| compound | symmetry | theory | remark | excess enthalpy over a mechanical mixture of P4/mbm U2Ir2In and P4/mbm U2Ir2Tl [meV atom⁻¹] |
|---|---|---|---|---|
| U4Ir4TlIn | P4/m | HSE06 | doubtful: it includes the strain energy of another functional's geometry | -2.853 |